Calculated properties

Crystal & Symmetry & System & Functional & Surface energy per unit area [J m⁻²] \\
\hline
RbScGeCl6 & P312, trigonal & (11-20)-oriented surface, 10.0 Å film & GGA-PBEsol & 0.2 \\
HfTaCN(11-20) surface & R-3m & 4.8 Å film & r²SCAN & 3.2 \\